DFT results

crystal, symmetry, system, method, result
AlGaB2N4, No. 38, "ε_[001] = +2%, uniaxial", DFT-PBEsol, hole effective mass mh* harmonically averaged over directions 0.620 m₀; strain energy 4.179 meV per atom; uniaxial stress (tension positive) 8.428 GPa
Li3Sb, Fm-3m, +1.2% biaxial strain in the (111) plane, GLLB-SC, hole effective mass mh* harmonically averaged over directions 0.319 m₀